## amorphous indium gallium oxide with an atomic In:Ga ratio of 1:1, Ga atom (bonded to 4 O; 3.34 Å from the defect) at interstitial H (charge +1; as a hydroxyl; nearest metals Ga at 2.4 Å, In at 2.7 Å, In at 2.8 Å, Ga at 3.1 Å and Ga at 3.3 Å)
HSE06 on r2SCAN geometries results
remark: such values missed their lab check; a learned potential made the glass; the sign means little, as η is near 1
C_Q(⁷¹Ga): -4.1 MHz

## amorphous indium gallium oxide with an atomic In:Ga ratio of 1:5, Ga atom (with a share of the trapped electrons; neighbours O at 1.85, 1.86 and 1.87 Å; nearest metal In at 2.48 Å; 4.38 Å from the defect) at interstitial H (charge -1; as a hydroxyl; nearest metals Ga at 2.3 Å, Ga at 2.4 Å, In at 2.6 Å, Ga at 2.8 Å and Ga at 3.0 Å)
r²SCAN results
remark: such values missed their lab check; a learned potential made the glass; metals trap two of the electrons, and in HSE06 such forms are almost never as stable as charge +1; the sign means little, as η is near 1
C_Q(⁷¹Ga): 18.7 MHz
electric field gradient asymmetry parameter: 0.97

## In-Ga-Zn oxide (amorphous, 1:3:2 metal atomic ratio), Ga atom (bonded to 4 O; 3.57 Å from the defect) at interstitial H (charge -1; as H on metal; nearest metals Zn at 1.7 Å, Zn at 1.7 Å, Ga at 2.8 Å, Ga at 3.0 Å and Ga at 3.4 Å)
HSE06 on r2SCAN geometries results
remark: such values missed their lab check; a learned potential made the glass; usually not the lowest form at this charge; the sign means little, as η is near 1
C_Q(⁷¹Ga): 13.2 MHz

## Ga₂O₃ (amorphous), Ga atom (bonded to 4 O; 3.91 Å from the defect) at interstitial H (charge +1; as a hydroxyl; nearest metals Ga at 2.4 Å, Ga at 2.5 Å, Ga at 2.6 Å, Ga at 2.6 Å and Ga at 2.7 Å)
LAK on r2SCAN geometries results
remark: such values missed their lab check; a learned potential made the glass
C_Q(⁷¹Ga): -5.2 MHz

## amorphous gallium zinc oxide with an atomic Ga:Zn ratio of 5:1, Ga atom (bonded to 4 O and 1 H; to 4 O without the defect; 1.99 Å from the defect) at interstitial H (charge -1; as H on metal; nearest metals Ga at 1.7 Å, Ga at 2.0 Å, Ga at 2.2 Å, Ga at 2.7 Å and Ga at 2.9 Å)
HSE06 on r2SCAN geometries results
remark: such values missed their lab check; a learned potential made the glass; usually not the lowest form at this charge; the sign means little, as η is near 1
C_Q(⁷¹Ga): -14.1 MHz

## amorphous InGaZnO4 (cooled at 270 K/ps), Ga atom (neighbours O at 1.84, 1.86, 2.09 and 2.16 Å; H at 1.66 Å; nearest metal In at 3.03 Å; 1.66 Å from the defect) at an O vacancy holding one H (charge +1; as H on metal; the missing O was bonded to 2 In and 1 Ga; nearest metals Ga at 1.9 Å, In at 2.3 Å, In at 2.6 Å, Zn at 2.8 Å and In at 3.1 Å)
HSE06 on r2SCAN geometries results
remark: such values missed their lab check; a learned potential made the glass
C_Q(⁷¹Ga): 21.9 MHz
electric field gradient asymmetry parameter: 0.45

## In-Ga-Zn oxide (amorphous, 1:4:1 metal atomic ratio), Ga atom (bonded to 4 O at 1.79 to 1.87 Å), quenched structure 2, no defects
r2SCAN with semicore states results
remark: such values missed their lab check; a learned potential made the glass; the sign means little, as η is near 1
C_Q(⁷¹Ga): -15.8 MHz

## In-Ga-Zn oxide (amorphous, 2:2:1 metal atomic ratio), Ga atom (bonded to 5 O at 1.87 to 2.09 Å), quenched structure 7, no defects
r2SCAN with semicore states results
remark: such values missed their lab check; a learned potential made the glass
C_Q(⁷¹Ga): -22.9 MHz

## In-Ga-Zn oxide (amorphous, 1:2:1 metal atomic ratio), Ga atom (bonded to 5 O at 1.85 to 2.09 Å) (the higher in coupling of 2 such), quenched structure 2, no defects
r²SCAN results
remark: such values missed their lab check; a learned potential made the glass
C_Q(⁷¹Ga): 12.7 MHz
electric field gradient asymmetry parameter: 0.47

## amorphous indium gallium oxide with an atomic In:Ga ratio of 3:1, Ga atom (neighbours O at 1.79, 1.82 and 1.83 Å; H at 1.67 Å; nearest metal Ga at 3.06 Å; 1.67 Å from the defect) at an O vacancy holding one H (charge -1; as H on metal; the missing O was bonded to 2 In and 2 Ga; nearest metals Ga at 2.0 Å, In at 2.2 Å, In at 2.4 Å, Ga at 2.5 Å and Ga at 3.3 Å)
LAK on r2SCAN geometries results
remark: such values missed their lab check; a learned potential made the glass; it may ionize in a larger cell; metals trap two of the electrons, and in HSE06 such forms are almost never as stable as charge +1; includes a lasting rearrangement of the glass; the sign means little, as η is near 1
C_Q(⁷¹Ga): -17.2 MHz
electric field gradient asymmetry parameter: 0.99

## amorphous In-Ga-Zn oxide (In:Ga:Zn = 1:1:4), Ga atom (bonded to 4 O at 1.82 to 1.93 Å), defect-free, quenched sample 3
HSE06 on r2SCAN geometries results
remark: such values missed their lab check; a learned potential made the glass
C_Q(⁷¹Ga): 13.5 MHz

## amorphous In-Ga-Zn oxide (In:Ga:Zn = 2:1:2), Ga atom (bonded to 4 O; 2.52 Å from the defect) at interstitial H (charge +1; as a hydroxyl; nearest metals Zn at 2.4 Å, In at 2.5 Å, Ga at 2.5 Å, Ga at 2.5 Å and Zn at 2.6 Å)
LAK on r2SCAN geometries results
remark: such values missed their lab check; a learned potential made the glass
C_Q(⁷¹Ga): 23.9 MHz

## In-Ga-Zn oxide (amorphous, 1:3:6 metal atomic ratio), Ga atom (bonded to 4 O; 3.63 Å from the defect) at an O vacancy holding two H (charge +2; as one H on metal and a hydroxyl; the missing O was bonded to 1 Ga and 3 Zn; nearest metals Ga at 1.8 Å, Zn at 2.1 Å, Zn at 2.3 Å, Zn at 2.8 Å and Zn at 3.3 Å)
LAK on r2SCAN geometries results
remark: such values missed their lab check; a learned potential made the glass; the structure isn't a minimum in HSE06
C_Q(⁷¹Ga): 16.7 MHz

## amorphous Ga-Zn oxide (Ga:Zn = 2:1), Ga atom (bonded to 4 O; 3.51 Å from the defect) at interstitial H (charge -1; as H on metal; nearest metals Ga at 1.6 Å, Zn at 1.8 Å, Ga at 2.9 Å, Ga at 3.2 Å and Zn at 3.2 Å)
LAK on r2SCAN geometries results
remark: such values missed their lab check; a learned potential made the glass; usually not the lowest form at this charge; includes a lasting rearrangement of the glass
C_Q(⁷¹Ga): 11.7 MHz

## amorphous In-Ga-Zn oxide (In:Ga:Zn = 2:1:1), Ga atom (bonded to 4 O; 3.90 Å from the defect) at interstitial H (charge -1; as H on metal; nearest metals Zn at 1.6 Å, Zn at 1.7 Å, In at 2.6 Å, Ga at 2.9 Å and Zn at 3.2 Å)
LAK on r2SCAN geometries results
remark: such values missed their lab check; a learned potential made the glass; usually not the lowest form at this charge; includes a lasting rearrangement of the glass
C_Q(⁷¹Ga): -8.6 MHz

## amorphous gallium zinc oxide with an atomic Ga:Zn ratio of 1:2, Ga atom (bonded to 4 O; 3.53 Å from the defect) at an O vacancy holding one H (charge +1; as H on metal; the missing O was bonded to 2 Ga and 1 Zn; nearest metals Ga at 1.7 Å, Zn at 2.9 Å, Ga at 3.0 Å, Zn at 3.4 Å and Zn at 3.4 Å)
HSE06 on r2SCAN geometries results
remark: such values missed their lab check; a learned potential made the glass
C_Q(⁷¹Ga): 28.4 MHz